## amorphous Al2O3 with 7.2 OH per nm², carrying the product of O-H* + MoCp2H2 → O-MoH2(C5H5)* + CpH, reaction MoH2(C5H5)* + H2 → MoH3* + CpH, at a gas pressure of 10 Pa, in a 1.11 nm² simulation cell
transition-state theory on ωB97M-V//r2SCAN+rVV10 results
remark: not checked against measurements; a lower path may exist; a spin crossing wasn't calculated; one patch of a glass that a learned potential made; the slab has a lower form
Arrhenius activation energy of the surface reaction starting from the adsorbed state at 250 °C: 1.74 eV
base-10 logarithm of the unimolecular rate constant from the adsorbed state in s⁻¹ at 250 °C: -6.9
log10 of the rate constant of the reverse reaction in s⁻¹ at 250 °C: 4.5
log10 of the gross forward rate per site in s⁻¹ at 250 °C, not corrected for the reverse reaction: -14.1

## bare Ru(0001) surface, reaction Ru(acac)2(CO)2 → Ru(acac)2(CO)* + CO* (Ru(acac)2(CO)2 = bis(acetylacetonato)dicarbonylruthenium) at a full inhibitor layer of butanethiol (bound by BuSH → C4H9S* + ½ H2; 5.7 per nm²), at a gas pressure of 10 Pa, in a 1.57 nm² simulation cell
transition-state theory on optB88-vdW//r2SCAN+rVV10 results
remark: not checked against measurements; a surface atom is drawn up, over an unknown barrier; from a constrained structure, not a true saddle; with estimated vibrations
Arrhenius activation energy of the surface reaction starting from the adsorbed state at 250 °C: 5.47 eV
base-10 logarithm of the unimolecular rate constant from the adsorbed state in s⁻¹ at 250 °C: -41.3
log10 of the reactive uptake coefficient at 250 °C: -53.2

## bare a-HfO2, reaction Ru(dmbd)(CO)3 → RuC9H10O3* (in which its C bonds to the surface's O; Ru(dmbd)(CO)3 = tricarbonyl(2,3-dimethylbutadiene)ruthenium), at a gas pressure of 10 Pa, in a 1.19 nm² simulation cell
transition-state theory on HSE06-D3(BJ)//r2SCAN+rVV10 results
remark: r2SCAN+rVV10 missed its lab check on sticking probabilities; one patch of a glass that a learned potential made
Arrhenius activation energy of the surface reaction starting from the adsorbed state at 250 °C: 0.69 eV
base-10 logarithm of the unimolecular rate constant from the adsorbed state in s⁻¹ at 250 °C: 5.1
log10 of the rate constant of the reverse reaction in s⁻¹ at 250 °C: 4.5
log10 of the gross forward rate per site in s⁻¹ at 250 °C, not corrected for the reverse reaction: 2.5

## bare C54-TiSi2(001), reaction C4H9S* + H2 → BuSH + H* at a full inhibitor layer of butanethiol (bound by BuSH → C4H9S* + H*; 5.1 per nm²), 1.57 nm² cell, gas at 10 Pa
transition-state theory on optB88-vdW//r2SCAN+rVV10 results
remark: r2SCAN+rVV10 missed its lab check on layers' densities and losses; a higher saddle may lie on the way; the slab has a lower form
Arrhenius activation energy of the surface reaction starting from the adsorbed state at 250 °C: 0.76 eV
base-10 logarithm of the unimolecular rate constant from the adsorbed state in s⁻¹ at 250 °C: 2.3
log10 of the rate constant of the reverse reaction in s⁻¹ at 250 °C: 10.1
log10 of the reactive uptake coefficient at 250 °C: -16.4

## bare W(110) surface, reaction Mo(NMe2)4 → C8H23MoN4* + H* (by C-H scission; Mo(NMe2)4 = tetrakis(dimethylamido)molybdenum) at a full inhibitor layer of aniline (bound by aniline → C6H6N* + ½ H2; 2.7 per nm²), less one molecule per cell,, at a gas pressure of 10 Pa, in a 1.48 nm² simulation cell
transition-state theory on rev-vdW-DF2//r2SCAN+rVV10 results
remark: not checked against measurements; an unconfirmed saddle; its electronic state is in doubt; with estimated vibrations
Arrhenius activation energy of the surface reaction starting from the adsorbed state at 250 °C: 0.53 eV
base-10 logarithm of the unimolecular rate constant from the adsorbed state in s⁻¹ at 250 °C: 3.5

## bare Cu(111) surface, reaction Ru(EtCp)2 → C14H17Ru* + H* (by C-H scission; Ru(EtCp)2 = bis(ethylcyclopentadienyl)ruthenium) at a full inhibitor layer of thiophene (bound by thiophene → C4H3S* + ½ H2; 4.7 per nm²), at a gas pressure of 10 Pa, in a 1.48 nm² simulation cell
transition-state theory on optB88-vdW//r2SCAN+rVV10 results
remark: not checked against measurements; a higher saddle may lie on the way; an unconfirmed saddle; the inhibitors move aside, over an unknown barrier; with estimated vibrations
Arrhenius activation energy of the surface reaction starting from the adsorbed state at 250 °C: 2.76 eV
base-10 logarithm of the unimolecular rate constant from the adsorbed state in s⁻¹ at 250 °C: -12.8
log10 of the rate constant of the reverse reaction in s⁻¹ at 250 °C: 5.4
log10 of the reactive uptake coefficient at 250 °C: -23.3

## p(2×2) asymmetric-dimer structure of clean Ge(100), reaction SiCl4 → SiCl3* + Cl*, at a gas pressure of 10 Pa, in a 1.28 nm² simulation cell
transition-state theory on optB88-vdW//r2SCAN+rVV10 results
remark: r2SCAN+rVV10 missed its lab check on sticking probabilities; a lower path may exist
Arrhenius activation energy of the surface reaction starting from the adsorbed state at 250 °C: 0.49 eV
base-10 logarithm of the unimolecular rate constant from the adsorbed state in s⁻¹ at 250 °C: 7.2
log10 of the rate constant of the reverse reaction in s⁻¹ at 250 °C: -2.8
log10 of the reactive uptake coefficient at 250 °C: -4.4

## a-Ta2O5 slab with 4.7 surface OH per nm², reaction O-H* + MoCl5 → O-MoCl4* + HCl at a full inhibitor layer of ethanol (bound by EtOH + OH* → C2H5O* + H2O; 4.7 per nm²), less one molecule per cell,, at a gas pressure of 10 Pa, in a 1.27 nm² simulation cell
transition-state theory on r2SCAN+rVV10 results
remark: not checked against measurements; a surface atom is drawn up, over an unknown barrier; from a constrained structure, not a true saddle; one patch of a glass that a learned potential made; the inhibitors move aside, over an unknown barrier; the slab has a lower form; the top may be a constrained point on the way into the layer; with estimated vibrations
Arrhenius activation energy of the surface reaction starting from the adsorbed state at 400 °C: 1.07 eV
log10 of the rate constant of the reverse reaction in s⁻¹ at 400 °C: 5.0
log10 of the reactive uptake coefficient at 400 °C: -2.9

## bare Rh(111) surface, reaction [C4H9S]* + HfCl4 → Cl* + [C4H9S]HfCl3 at a full inhibitor layer of butanethiol (bound by BuSH → C4H9S* + ½ H2; 7.0 per nm²), less one molecule per cell,, at a gas pressure of 10 Pa, in a 0.99 nm² simulation cell
transition-state theory on r2SCAN+rVV10 results
remark: not checked against measurements; a higher saddle may lie on the way; from a constrained structure, not a true saddle; r2SCAN+rVV10's magnetism here may be an artefact; the reference layer relaxed to a lower form; with estimated vibrations
Arrhenius activation energy of the surface reaction starting from the adsorbed state at 250 °C: 2.61 eV
log10(A / s⁻¹) for the reaction from the adsorbed state at 250 °C: 12.1
base-10 logarithm of the unimolecular rate constant from the adsorbed state in s⁻¹ at 250 °C: -13.0
log10 of the reactive uptake coefficient at 250 °C: -27.0

## Si0.5Ge0.5(100) with OH on each dimer's Si and H on its Ge, on alternate sides of the row, reaction O-H* + MoOCl4 → O-MoOCl3* + HCl, at a gas pressure of 10 Pa, in a 1.22 nm² simulation cell
transition-state theory on optB88-vdW//r2SCAN+rVV10 results
remark: r2SCAN+rVV10 missed its lab check on sticking probabilities; an electron probably moves on adsorption; one random arrangement of the alloy
Arrhenius activation energy of the surface reaction starting from the adsorbed state at 250 °C: 0.73 eV
base-10 logarithm of the unimolecular rate constant from the adsorbed state in s⁻¹ at 250 °C: 4.9

## amorphous Si3N4 with 4.3 NH2 and 4.3 NH per nm², reaction N-H* + HfCl4 → N-HfCl3* + HCl at a full inhibitor layer of (3-aminopropyl)triethoxysilane (bound by APTES → SiC9H22NO3* + H*; 1.7 per nm²), 1.16 nm² cell, gas at 10 Pa
transition-state theory on rev-vdW-DF2//r2SCAN+rVV10 results
remark: not checked against measurements; its edge-sharing tetrahedra may be unusually reactive; one patch of a glass that a learned potential made; the reference layer relaxed to a lower form; the slab has a lower form; with estimated vibrations
Arrhenius activation energy of the surface reaction starting from the adsorbed state at 250 °C: 1.36 eV
base-10 logarithm of the unimolecular rate constant from the adsorbed state in s⁻¹ at 250 °C: 0.1
log10 of the reactive uptake coefficient at 250 °C: -2.2

## amorphous SiO2 with 4.1 OH per nm², carrying the product of O-H* + Ru(acac)2(CO)2 → O-Ru(acac)(CO)2* + Hacac, reaction Ru(acac)(CO)2* + H2 → RuH(CO)2* + Hacac, at a gas pressure of 10 Pa, in a 1.45 nm² simulation cell
transition-state theory on ωB97M-V//r2SCAN+rVV10 results
remark: not checked against measurements; one patch of a glass that a learned potential made; the precursor's own reaction is doubtful; the slab has a lower form
Arrhenius activation energy of the surface reaction starting from the adsorbed state at 250 °C: 0.90 eV
base-10 logarithm of the unimolecular rate constant from the adsorbed state in s⁻¹ at 250 °C: 3.5
log10 of the rate constant of the reverse reaction in s⁻¹ at 250 °C: 2.8
activation energy from the local Arrhenius slope for gaseous product desorption at 250 °C: 1.59 eV
decadic logarithm of the rate constant for release of the gaseous product from the surface in s⁻¹ at 250 °C: 3.1
log10 of the reactive uptake coefficient at 250 °C: -5.6